Calculated properties

Calculations on a neutral Zn vacancy (site 1 of 3) in BeCd4Zn3Te8 [Pm] (32-atom cell) with DFT (LDA) yield a mean outward relaxation of the nearest neighbours around the defect of -0.171 Å and a maximum change in position of a host atom of 0.379 Å. Calculations on a neutral S-on-W antisite (S_W) (site 1 of 2) in trigonal MoW₂SnS₈ [P3m1, no. 156] (36-atom supercell) with PBE+D3(BJ) yield a mean outward relaxation of the nearest neighbours around the defect of 0.066 Å and a maximum change in position of a host atom of 0.117 Å. Calculations on a neutral As-on-P antisite in Ga5P2As3 [Cm] (30-atom cell) with DFT-r2SCAN yield a mean outward relaxation of the nearest neighbours around the defect of 0.063 Å and a maximum change in position of a host atom of 0.070 Å. Calculations on a neutral Mg-site vacancy (V_Mg) (site 2 of 2) in orthorhombic Tl₂Hf₃Mg₃ [Amm2, no. 38] (32-atom supercell) with DFT (LDA) yield a mean outward relaxation of the nearest neighbours around the defect of -0.068 Å and a maximum change in position of a host atom of 0.217 Å.